{"compound": "MnYGe", "space_group": "Pnma, #62", "method": "r2SCAN meta-GGA", "electric field gradient Vzz at Y [×10²¹ V/m²]": -1.79, "(Vxx − Vyy)/Vzz at the Y site": 0.39, "electric field gradient Vzz at Mn [×10²¹ V/m²]": -1.76, "(Vxx − Vyy)/Vzz at the Mn site": 0.84, "Mn quadrupolar coupling magnitude [MHz]": 14.0, "highest-frequency Mn NQR line [MHz]": 3.81}
{"compound": "InCuCsBr₆", "space_group": "P1, #1", "method": "r²SCAN+rVV10 shifted to the HSE06 gap", "589 nm refractive index for polarization 29° off the c-axis": 1.75, "principal refractive index at 589 nm (34° from a)": 2.25, "principal refractive index at 589 nm (29° from b)": 2.41}
{"compound": "CaSeO₃", "space_group": "Pnma, #62", "method": "r2SCAN meta-GGA", "distance between the nearest selenium and oxygen atoms [Å]": 1.71, "distance between the nearest calcium and oxygen atoms [Å]": 2.35}
{"compound": "ordered Cs₀.₅K₀.₅CoCl₄", "space_group": "P-1, #2", "method": "HSE06 hybrid DFT", "calculated bandgap energy [eV]": 2.55}
{"compound": "PdNi₃Ti₂ZrAs₄", "space_group": "Pm, #6", "method": "r2SCAN meta-GGA", "Zr-4d N(EF) per eV per Zr atom": 0.24, "Ti-3d N(EF) per eV per Ti atom": 0.45, "Ni-3d N(EF) per eV per Ni atom": 0.19, "Pd-4d N(EF) per eV per Pd atom": 0.077, "As-4s N(EF) per eV per As atom": 0.005, "As-4p N(EF) per eV per As atom": 0.072}
{"compound": "In₃TiSc₂", "space_group": "Cmmm, #65", "method": "r2SCAN meta-GGA", "remark": "metallic, and in good metals electrons carry most of the heat", "bulk modulus divided by modulus of rigidity": 1.54, "longitudinal sound velocity [km s⁻¹]": 4.82, "transverse sound velocity [km s⁻¹]": 2.85, "mean sound speed [km s⁻¹]": 3.15, "Debye temperature θD [K]": 339, "minimum lattice thermal conductivity [W/(m K)]": 0.76}
{"compound": "TaHfTe₄", "space_group": "C2/m, #12", "method": "r²SCAN+rVV10", "distance between the nearest tantalum and tellurium atoms [Å]": 2.81, "distance between the nearest hafnium and tellurium atoms [Å]": 2.86}
{"compound": "MgYLa₂C", "space_group": "P4/mmm, #123", "method": "r2SCAN meta-GGA", "electric field gradient Vzz at La [×10²¹ V/m²]": -32.0, "(Vxx − Vyy)/Vzz at the La site": 0.13, "La quadrupolar coupling magnitude [MHz]": 159, "highest-frequency La NQR line [MHz]": 34.1, "electric field gradient Vzz at Y [×10²¹ V/m²]": -25.9, "(Vxx − Vyy)/Vzz at the Y site": 0.00}